compound	space group	functional	isotropic shear modulus μ (Hill approximation) [GPa]	Young's modulus (Voigt–Reuss–Hill average) [GPa]	elastic tensor component C11 [GPa]	elastic tensor component C12 [GPa]	elastic tensor component C13 [GPa]	elastic tensor component C33 [GPa]
rhombohedral Mn₃Fe₄	R3̄m, No. 166	MEAM (force field)	74.43	191.6	267.8	95.31	84.27	288.0